DFT results

YNa2AsO4 (No. 10) by optB88-vdW (remark: doubtful: it includes the strain energy of another functional's geometry) => formation energy from the elements -2.25 eV atom⁻¹